First-principles data

PBEsol on r2SCAN geometries gives Na migration by the vacancy mechanism in MoSi2 (I4/mmm) (on Si's site, paired with a vacancy of Si, rich limits set by the pure elements or spontaneous vacancies, ignoring other compounds) (remark: the same calculation in r2SCAN missed its lab check; may not be converged with the cell's size; diffusion in real samples may be far faster) an activation energy of diffusion with equilibrium vacancies, Mo-rich of 2.73 eV and an activation energy of diffusion with equilibrium vacancies, Si-rich of 3.63 eV.

RPBE-D3//r2SCAN+rVV10 gives atomic O adsorbed on fluorinated wurtzite ZnO(10-10), with 11.9 F per nm² (areal density of adsorbates: 0.75 nm⁻²) (remark: not checked against measurements; the surface is metastable, as it has a lower form; a bond of the surface opens) an adsorbate binding energy Eb (more negative = stronger binding) of -1.94 eV and a ΔE_ads relative to ½ O2(g) of 0.96 eV.

r2SCAN+rVV10//rev-vdW-DF2 gives the reaction W(Cp)* → W* + (Cp)* on W(110) (remark: this method puts whole depositions too far uphill) a reaction energy with each species adsorbed separately of -0.09 eV.

ωB97M-V/SMD//B3LYP-D4 predicts that the wet-chemical oxidation of the Ge-H bond in a Ge(SiH3)(OH)2-H cluster representing SiGe by aqueous HO2⁻ (3 additional explicit water molecules, 1 M etchant, single-step oxidation) (remark: this method missed its lab check) has a free energy of the pre-reaction complex with respect to the isolated reactants at 25 °C of 14.2 kJ/mol and a G(product complex) − G(separated reactants) at 25 °C of -369.9 kJ/mol.

r2SCAN-D4//ωB97X-D3(BJ) gives the gas-phase dissociative electron attachment e⁻ + Ir(MeCp)2 → Ir(MeCp)⁻ + MeCp (remark: not checked against measurements) a thermodynamic threshold (T = 0 K) of 3.27 eV.

PW6B95-D3(BJ)//ωB97X-D3(BJ) predicts that the prereaction complex for the addition WOCl4(g) + H2O(g) → W(OH)2Cl4(g) (singlet state) (remark: not checked against measurements) has an enthalpy change from the free reactants at 298 K of -57.9 kJ/mol.

ωB97M-V//ωB97X-D3(BJ) gives gaseous FeBr2(CO)4 (name: dibromotetracarbonyliron) a ΔE for cation relaxation from the neutral equilibrium structure of -0.43 eV and a change in anion energy upon geometry optimization from the neutral structure of -0.66 eV.

TASK on r2SCAN geometries predicts that silicon (space group Fd-3m) with a substitutional bismuth concentration of 1.5×10²¹ atoms/cm³ (3.12 at.%) (without spin-orbit coupling, periodic arrangement of neutral dopant atoms, undoped bulk r2SCAN cell dimensions) (remark: not checked against measurements) has a band velocity at the Fermi surface normalized to the undoped band's (corrected for the dopant array's band folding) of 1.02, a Bloch character of the unfolded band at the Fermi energy of 87 %, a Bi band character at EF of 9.2 % and a fraction of the band on the replaced host atom prior to doping, at the Fermi surface of 3.1 %.

r2SCAN ΔSCF predicts that β-Ga2O3 (No. 12) (atom: Ga with 4 O at 1.84 to 1.87 Å) (remark: such values missed their lab check) has a Ga 2p BE shift referenced to the mean over Ga sites in the pristine host of 0.04 eV.

DFT-HSE06 gives an interstitial Cl atom in monoclinic scandium aluminum nitride (ScAl7N8) (No. 8) (ordered alloy) a shortest Cl–N separation, defect charge +1 of 1.69 Å, a shortest Cl–N separation, defect charge 0 of 2.06 Å and a shortest Cl–Al separation, defect charge -1 of 2.11 Å.

transition-state theory on r2SCAN+rVV10 gives the reaction Si-H + HF → Si-F + H2 of one molecule with one Si-H bond in a-Si:H with 10 at.% H (H12Si108 model) (at one representative 1.5 Å bond, attacked Si with bond lengths Si–H 1.50 Å and Si–Si 2.35, 2.36 and 2.36 Å, leaving H bonded to 1 Si) (remark: not checked against measurements; a learned potential made the glass; may be several orders of magnitude too high; no tunnelling or back reaction) a common logarithm of the rate constant in s⁻¹ at T = 25 °C, given a molecule neighboring the bond of -13.3.

DD-r2SCAN gives Si-site Mg in β-Si3N4 (net spin moment: 2 μB for charge 0, 1 μB for charge -1) (remark: such values missed their lab check) a vertical emission energy for radiative capture of an electron by the defect in charge state 0 of 4.90 eV and an optical ionization energy (vertical) for hole detrapping from charge 0 of 2.05 eV.

RPBE + transition-state theory with a kT/h prefactor predicts that an O vacancy near the interface of amorphous SiO2 on β-Ga2O3(-201) (1.0 Å into the β-Ga2O3 from interface 1, total charge 0, reaction: the O vacancy + H2 → 2 H on its cations) (remark: one path at one site in one model; not checked against measurements) has a log10 of the forward rate constant (s⁻¹) from the ZPE-corrected barrier at 125 °C of -9.6, a log10 of the forward rate constant (s⁻¹) from the ZPE-corrected barrier at 400 °C of -0.2, a log10(k_rev/s⁻¹) with zero-point energy correction at 125 °C of -5.2 and a log10(k_rev/s⁻¹) with zero-point energy correction at 400 °C of 2.4.

ωB97M-V//ωB97X-D3(BJ) gives the reaction SF3Cl(g) → SF2Cl(g) + F(g) (remark: not checked against measurements) a bond dissociation energy at 0 K of 3.80 eV.

r2SCAN+rVV10 predicts that the reaction Al* + TMEDA(g) → Al(TMEDA)* (TMEDA = tetramethylethylenediamine) at the added Al atom (originally bonded to 5 F) on α-AlF3(01-12) with one extra AlF3 formula unit (1.92 nm² slab cell) (remark: not checked against measurements) has a reaction energy of the ligand's uptake of -2.77 eV.

harmonic transition-state theory on optB88-vdW//rev-vdW-DF2 gives the reaction Ta(N(CH3)2)3N* → Ta(N(CH3)2)3* + N* on N-terminated ε-TaN(10-11) (remark: the same calculation in rev-vdW-DF2 missed its lab check on barriers; a lower path, on which other bonds change too, may exist) a log10(kf/s⁻¹) at 200 °C of -9.9, a log10(kf/s⁻¹) at 300 °C of -6.0, a log10(kf/s⁻¹) at 400 °C of -3.3 and a log10(k_rev/s⁻¹) at 300 °C, per site at unit coverages of 1.2.

ωB97M-V/SMD//B3LYP-D4 gives the intermediate in the aqueous cleavage of the Si-Br bond of Si(SiH3)3-Br (a cluster model of silicon after a halogen's etch) by HF (2 further explicit waters, etchant at 1 mol/L, associative path; at this point: adduct) a Wiberg bond order (WBO) of the silicon–bromine bond to the leaving group of 0.27, an IAO partial charge of the central Si of 0.42 e, an IAO charge on the leaving Br of -0.69 e and a WBI of the newly formed Si–F bond of 0.44.

DFT-HSE06 gives a Ga vacancy near the interface of Al2O3 on GaN(0001) (6.1 Å deep in GaN from interface 1, the Ga-polar (0001) face of GaN in contact with Al2O3, 4-fold N coordinated) (remark: one site in one model; this method missed its lab check) an isotropic 14N hyperfine splitting constant of the atom bearing the most spin density, in the 0 charge state of 12.5 MHz.

DFT-PBEsol gives As substituting for Si at the coincidence interface of C54 TiSi2(001) with Ti-terminated TiN(111) (1.38 nm² per solute atom, 7:19 coincidence of surface unit cells, 4.2° in-plane rotation, strain in TiN of -3.1% and -3.6%, a-axis shortest and c-axis longest) (remark: the same calculation in r2SCAN missed its lab check; an idealized interface, with no sites tried inside the TiN; the host has moments that may be an artifact; the interface was relaxed in a higher electronic state; the conductor would break within itself first) a Rice-Wang change in work of separation per solute atom, solute on the TiSi2 fracture surface (negative if embrittling) of -0.07 eV.

rev-vdW-DF2 predicts that the band of the scissor of CH2 bonded to C and Si (one mode per cell) at the reacting site after the step O-H* + Si(nPr)Cl3 → O-Si(nPr)Cl2* + HCl on amorphous SiO2 with 4.1 OH/nm² (1.5 nm² per periodic cell) (remark: such values missed their lab check in r2SCAN+rVV10; one small patch, and a learned potential made the glass; the product may have lower forms) has a vibrational frequency in the harmonic approximation of 1382 cm-1.

RPBE//rev-vdW-DF2 gives RuF4 adsorbed on Al-terminated RuAl(100) (remark: the same calculation in rev-vdW-DF2 missed its lab check) an adsorption energy ΔE_ads (exothermic negative) of -7.14 eV and a formation energy E_f with respect to solid ruthenium and gaseous HF and H2 of -3.57 eV.

LAK on r2SCAN geometries predicts that a Ga atom (bonded to 4 O; 3.88 Å from the defect) at an O vacancy holding one H (charge -1; as H on metal; the missing O was bonded to 3 Ga; nearest metals Ga at 2.1 Å, Ga at 2.2 Å, Ga at 2.3 Å, Ga at 3.1 Å and Ga at 3.7 Å) in amorphous In-Ga oxide (In:Ga = 1:5) (remark: such values missed their lab check; a learned potential made the glass; metals trap two of the electrons, and in HSE06 such forms are almost never as stable as charge +1; includes a lasting rearrangement of the glass) has a quadrupole interaction constant C_Q of the ⁷¹Ga nucleus of 11.8 MHz.

r2SCAN with a full core hole gives an O atom (of a hydroxyl; neighbours Zn at 1.98 Å (which has 4 O), Zn at 2.05 Å (4 O), Zn at 2.06 Å (4 O); H at 0.989 Å; 0.99 Å from the defect) at interstitial H (charge +1; as a hydroxyl; nearest metals Zn at 2.3 Å, Zn at 2.4 Å, Zn at 2.8 Å, In at 2.9 Å and Zn at 2.9 Å) in amorphous mixed oxide of indium, gallium and zinc in the atomic proportions 4:2:3 (broadening width 1 eV, energies corrected to reproduce the experimental peak in ZnO) (remark: such values missed their lab check; a learned potential made the glass) an O K-edge onset energy (σ = 0.25 Mb) of 533.95 eV, an O K-edge absorption centroid position in the 528–548 eV window of 539.61 eV, a 1st peak energy in O K-XANES (of 2 peaks) of 538.9 eV and an energy of the 2nd of 2 maxima in the oxygen K-edge X-ray absorption spectrum of 543.8 eV.

harmonic transition-state theory on RPBE//rev-vdW-DF2 gives Ru–ring bond cleavage in Ru(cyclo[CH2CHCHCHCHCH])(CO)3* on Ru(10-11) to give adsorbed Ru(CO)3 and adsorbed cyclo[CH2CHCHCHCHCH] (remark: the barrier may be too low, as DFT didn't follow the whole path) a log10(kf/s⁻¹) at 200 °C of 13.0, a log10(kf/s⁻¹) at 300 °C of 13.1 and a log10(kf/s⁻¹) at 400 °C of 13.1.